First-principles data

corundum-type Mg4Nb2O9 was studied in r²SCANh, where its calculated band gap equals 5.08 eV.
Within DFT-HSE06, Cs3RbSe2 [Pmc21] is found to have a calculated band gap of 2.89 eV.
Ba(OH)F·2H2O [P4/nmm] was studied in DFT-HSE06, where its calculated band gap equals 6.54 eV.
Within r²SCANh, cadmium metaborate (CdB2O4) [Pca2_1, no. 29] is found to have a calculated band gap of 4.93 eV.
Within r²SCAN+U, Mn2FeO3F [R-3m, no. 166] is found to have a calculated band gap of 0.91 eV.
Within HSEsol, Na2ZnS2 [Ibam, no. 72] is found to have a calculated band gap of 3.50 eV.
Within DFT-r2SCAN, NiBe6BC2 [I4/mmm, no. 139] (NM calculation) is found to have a calculated band gap of 0.00 eV.
LiBeBO3 [C222, no. 21] was studied in DFT-HSE06, where its calculated band gap equals 8.62 eV.
Within DFT-r2SCAN, NaLiPbO3 [C2/c, no. 15] is found to have a calculated band gap of 1.20 eV.
NaAg(CN)2 [P6_3/mmc, no. 194] was studied in DFT-HSE06, where its calculated band gap equals 3.67 eV.
Within DFT-r2SCAN, HfNb2Si [I-4, no. 82] is found to have a calculated band gap of 0.00 eV.
Within DFT-HSE06, lithium sodium carbonate (NaLiCO3) [P-62m, no. 189] is found to have a calculated band gap of 6.32 eV.
Cs3RbCd2O4 [P2_1, no. 4] was studied in DFT-r2SCAN, where its calculated band gap equals 2.09 eV.
Cs2SnTe3 [C2/m, no. 12] was studied in DFT-HSE06, where its calculated band gap equals 1.69 eV.
BaMgSnS4 [Ama2, no. 40] was studied in DFT-HSE06, where its calculated band gap equals 3.68 eV.
Be5BCN3 [P-6m2, no. 187] was studied in DFT-HSE06, where its calculated band gap equals 2.46 eV.